DFT results

NiCd3 (Pm-3m); r2SCAN; elastic modulus C44: 44.43 GPa; isotropic Poisson ratio (VRH): 0.359; aggregate compressional wave velocity VP: 3.756 km s⁻¹; shear sound speed (polycrystalline): 1.759 km s⁻¹; Debye temperature ΘD from the average sound velocity: 226.6 K
CsKZn2As2 (P-3m1); BLYP; elastic modulus C44: 12.88 GPa; isotropic Poisson ratio (VRH): 0.229; aggregate compressional wave velocity VP: 3.694 km s⁻¹; shear sound speed (polycrystalline): 2.190 km s⁻¹; Debye temperature ΘD from the average sound velocity: 230.8 K